{"formula": "H-terminated Ge(110) (apart from the reaction site)", "case": "band of the Si-H stretch of SiH2 bonded to Ge and Si (2 modes per cell) at the reacting site after the step Si2H6(g) → Si2H5* + H* (at two bonded surface atoms (bare Ge and bare Ge)), cell covering 1.4 square nanometres", "xc": "r2SCAN+rVV10", "remark": "the product may have lower forms", "mean length of the bonds involved in the stretch [Å]": 1.491, "Cartesian harmonic force constant k coupling the two atoms along their bond [eV/Å²]": 16.1}